Computed values

crystal  method  remark  bond dissociation energy at 0 K [eV]
the gas-phase dissociation GeHBr2 → GeHBr + Br  PBE0-D3(BJ)//ωB97X-D3(BJ)  not checked against measurements  2.16
unimolecular gas-phase decomposition of Se(SiH<sub>3</sub>)Cl to SeCl + SiH<sub>3</sub>  CCSD(T)//ωB97X-D3(BJ)  not checked against measurements  2.98